First-principles data

According to MACE-MPA-0 (machine-learned potential), Hf$_{3}$N$_{2}$O$_{3}$ (Cmcm, No. 63) (under uniaxial strain of +2.25% in the [001] direction) has a volume per atom of 14.3 Å³ per atom.

At the PET-OMat-S+D3(BJ) (machine-learned potential) level, GaAlPSb (Pmm2, No. 25) ((010) in-plane biaxial strain of -2%) (remark: without LO-TO splitting) shows a maximum zone-center phonon frequency (no LO-TO splitting) of 414 cm⁻¹.

According to PBE+D3, D03 LaMg$_{3}$ has a calculated band gap of 0.00 eV. In the lab, it shows a band gap of 0 eV (a metal, no gap).

At the LDA level, CoAuAl$_{3}$ (P3m1, No. 156) (under uniaxial strain of -1% in the [0001] direction) shows a mean transverse strain ε$_{trans}$ of 0.244 %.